compound & space group & system & theory & result \\
\hline
Sr(OH)Cl & P63mc & (11-20) surface & r2SCAN+rVV10 & E$_{surf}$ 0.61 J m⁻² \\
tetragonal LaZnPO & P4/nmm & - & Boltzmann equation in r2SCAN & wave-like tunneling fraction of the lattice thermal conductivity at 300 K from the Boltzmann transport equation with r2SCAN 1.68 %; anisotropy factor κ$_{lat}$(max)/κ$_{lat}$(min) at T = 300 K from the BTE with the r2SCAN meta-GGA 2.69; lattice thermal conductivity along the least conductive direction at 300 K (r2SCAN) 3.73 W m⁻¹ K⁻¹; r2SCAN BTE mode-averaged phonon linewidth normalized by frequency at 300 K 2.04 %; mean κ$_{lat}$ at T = 300 K obtained by solving the phonon Boltzmann equation with r2SCAN force constants 7.95 W m⁻¹ K⁻¹ \\
BaMnGaF7 & C2/c & - & r2SCAN+U & net magnetic moment μ 0.00 μB per atom \\
tetragonal Ag$_{2}$ZnSiTe$_{4}$ & I-4 & temperature: 300, mass of: Si, mass: 118.7 & Boltzmann equation in r2SCAN+rVV10, with Si's mass set to 118.7 & κ$_{l}$,avg (300 K, BTE, r2SCAN, mass of one element modified) 1.16 W m⁻¹ K⁻¹; largest principal value of the r2SCAN BTE lattice thermal conductivity tensor at 300 K with the mass of one element artificially altered 1.18 W m⁻¹ K⁻¹; lattice thermal conductivity along the least conductive direction at 300 K (BTE, r2SCAN, one element's atomic mass modified) 1.11 W m⁻¹ K⁻¹; ratio of maximum to minimum directional lattice thermal conductivity at 300 K from the Boltzmann transport equation with r2SCAN and an altered atomic mass for one element 1.06; mean phonon thermal conductivity of the isotopically pure crystal at 300 K from the Boltzmann transport equation in r2SCAN, with the mass of one element altered 1.16 W m⁻¹ K⁻¹; mean relative phonon linewidth at 300 K (BTE, r2SCAN, one element's mass changed) 3.90 % \\